Pd2Si [#189], B interstitial (B_{i}), B2H6 and H2 partial pressures of 1 bar each, compound formation neglected by r2SCAN meta-GGA (remark: not checked against measurements) → log10 of the solubility in B atoms per host atom (100 °C) -7.6
protonolysis reaction WO(CH3O)3Cl(g) + CH3OH(g) → WO(CH3O)4(g) + HCl(g) by transition-state theory with Eckart tunneling on PBE0-D3(BJ)//ωB97X-D3(BJ) (remark: the same calculation in ωB97M-V missed its lab check on rates) → log10 of the rate constant in cm³ molecule⁻¹ s⁻¹ (100 °C, high-pressure limit) -15.5, log10 of the rate constant in cm³ molecule⁻¹ s⁻¹ (200 °C, high-pressure limit) -15.3, log10 of the rate constant in cm³ molecule⁻¹ s⁻¹ (300 °C, high-pressure limit) -15.2, log10 of the rate constant in cm³ molecule⁻¹ s⁻¹ (400 °C, high-pressure limit) -15.2
substitutional P on the C site with added H near the SiO2/4H-SiC{0001} interface, depth 3.8 Å in the 4H-SiC, SiO2 on Si-face (0001), interface 1 by r2SCAN meta-GGA (remark: one site in one model; not checked against measurements) → binding energy (positive if bound) relative to a free H atom (charge +1 before and after) -0.37 eV
gaseous NbF4(OiPr), name: tetrafluoro(isopropoxo)niobium by binary-encounter-Bethe (BEB) theory on G0W0 levels//ωB97X-D3(BJ) (remark: not checked against measurements) → peak total electron-impact ionization cross section 18.0 Å², electron energy at the peak of the ionization cross section 98 eV
amorphous HfOF2, reaction Hf* + 4 F* + Sn(acac)2(g) → Hf vacancy + HfF3(acac)(g) + SnF(acac)(g) at a top Hf atom (originally bonded to 6 F), 1.39 nm² cell by HSE06-D3(BJ)//r²SCAN+rVV10 (remark: r2SCAN+rVV10 missed its lab check on which materials etch; one site of one small amorphous model) → overall reaction energy per atom removed 2.02 eV
unmodified silver (111), ordered monolayer of the alkyne C6H10 (R-C≡CH → RCC* + ½ H2, R = butyl), 2-molecule cell, 3.97 molecules/nm² by rev-vdW-DF2 → number of gauche bonds in the tails 0 per cell, mean number of bonds to the surface 3 per molecule, mean bond length from the molecule's C to the surface's Ag 2.29 Å
Ca,Mo-codoped polar orthorhombic HfO2 (Pca2₁) with 3.12% Ca and 3.12% Mo on the cation sites, fully relaxed, one Hf30CaMoO64 SQS, uniform switching through the tetragonal P4_2/nmc structure by r2SCAN meta-GGA (remark: not checked against measurements) → switching barrier 56.7 meV per formula unit, energy of the reversed state relative to the start, with the dopants left in place -4.2 meV per formula unit, spontaneous polarization (half the charge switched along c) 50.8 μC/cm²
bulk LaCl3 crystal [P63/m], etch reaction LaCl3(s) + 2 CH3SH(g) → LaCl(SCH3)2(g) + 2 HCl(g) by rev-vdW-DF2//r²SCAN+rVV10 (remark: only r2SCAN+rVV10 has a lab check's verdict) → overall reaction energy per atom removed 4.85 eV
Mo(110) (clean), band of the symmetric stretch of H bonded to Mo and Si (mixed with the antisymmetric stretch of H bonded to Mo and Si; one mode per cell) at the reacting site after the step SiH2Cl* → SiH2* + Cl* (earlier: SiH2Cl2 dissociates at its bond to Cl), cell covering 1.1 square nanometres by r²SCAN+rVV10 (remark: the product may have lower forms) → share of the named motion in the band 67 %
Ru on B's site in free-standing monolayer h-BN by r²SCAN+rVV10 (remark: depends on the cell's size; not checked against measurements) → formation energy when neutral (from hcp Ru and α-B) 7.87 eV
H3O⁺-mediated hydrolytic rupture of the Zr–N bond of the oxidized zirconium nitride surface model ZrF3-NH2 in aqueous acid, microsolvated by 3 additional H2O, c(etchant) = 1 mol/L, bond hydrolysis by PBE0-D3(BJ)/SMD//B3LYP-D4 (remark: this method missed its lab check; includes the metal's uptake of water; the metal may hold too few waters) → Gibbs energy of the reactant complex relative to the separated reactants (25 °C) -132.1 kJ/mol, Gibbs energy of the transition state relative to the separated reactants (Zr-N breaks and H transfer, 25 °C) -80.5 kJ/mol, Gibbs energy of the product complex relative to the separated reactants (25 °C) -153.8 kJ/mol
unmodified rhodium (111), ordered monolayer of the thiol C11H25NS (R-SH → RS* + ½ H2, R = 11-aminoundecyl) by optB88-vdW on rev-vdW-DF2 geometries (remark: not checked against measurements; a small difference, which magnifies errors) → reaction energy per added molecule (on going from 4.02 to 4.60 per nm², negative if favourable) -2.2 eV, reaction energy per added molecule (on going from 4.60 to 5.36 per nm², negative if favourable) -2.7 eV
Ga on As's site near the interface of HfO2 on GaAs(110), 3.1 Å into the GaAs from interface 1, the upper (110) face of GaAs against HfO2, at a site bonded to 4 Ga by HSE06 hybrid DFT (remark: one site in one model) → net spin moment (charge state -1) 1 μB, length of the Ga atom's shortest bond, to Ga (charge state -1) 2.403 Å, intrinsic atomic orbital (IAO) charge of the Ga atom (charge state -1) -0.28 e, largest Hirshfeld spin of one atom, on Ga (charge state -1) 0.24 μB
gas-phase dissociative electron attachment e⁻ + MgCp(OtBu) → MgCp + OtBu⁻ by ωB97M-V//ωB97X-D3(BJ) (remark: not checked against measurements) → thermochemical threshold energy at 0 K 2.44 eV
wurtzite AlN [P63mc], Be on Al's site next to Hf on Al's site, charge -1, spin 1/2, about C1 symmetry, nucleus: Al with 4 N at 1.87 to 1.90 Å, 5.41 Å from the atom with the most spin by HSE06 hybrid DFT → quadrupole coupling eQVzz/h of ²⁷Al 2.13 MHz, field-gradient asymmetry η 0.67, net spin on the atom (in its Voronoi cell) 0.006 electrons, net s spin on the atom (in its PAW sphere) 0.002 electrons, net p spin on the atom (in its PAW sphere) 0.002 electrons, net d spin on the atom (in its PAW sphere) 0.001 electrons
CNTi2 [#141], Os diffusion by exchange with a vacancy, atomically ordered alloy, impurity substituting for titanium and paired with a vacant titanium site by RPBE on r²SCAN geometries (remark: the same calculation in r2SCAN missed its lab check; diffusion in real samples may be far faster) → activation energy of diffusion with equilibrium vacancies (against bulk Ti) 8.71 eV